Computed values

With SCAN, we obtain for TaCo2Al3 (space group P4/mmm) a density of states within about 0.2 eV of the Fermi level of 0.450 states/eV per atom.
Calculations on AgIr₂LiO₆ (space group R3) with PBEsol yield a density of states within about 0.2 eV of the Fermi level of 0.624 states/eV per atom.